DFT results

Task: estimate the GGA-PBE result for B2 AlNi.
Answer: electronic DOS in a window of about ±0.2 eV centered on the Fermi energy 0.428 states/eV per atom and average electron speed at the Fermi level 7.184 10⁵ m/s

Task: estimate the rev-vdW-DF2 result for Pb2CGe (P3m1, trigonal).
Answer: electronic DOS in a window of about ±0.2 eV centered on the Fermi energy 0.308 states/eV per atom

Task: estimate the rev-vdW-DF2 result for a sheet of ReWTe3S.
Answer: electronic DOS in a window of about ±0.2 eV centered on the Fermi energy 0.323 states/eV per atom

Q: What does AM05 give for B1-MoN?
A: The electronic DOS in a window of about ±0.2 eV centered on the Fermi energy is 0.820 states/eV per atom.